Task: estimate the DFT (r2SCAN) result for the (01-12) ilmenite-type MgGeO3 surface (terminated by O over O and Mg).
Answer: outward shift δz of outer O atoms with respect to mid-slab -0.01 Å

Q: What does hybrid DFT (HSE06) give for a disordered solid solution of ZnSnxSi1−xP2 (x = 0.75) [I-42d]?
A: The band gap to the lowest conduction band at (0.5, 0.5, 0) on the Brillouin zone boundary is 2.06 eV.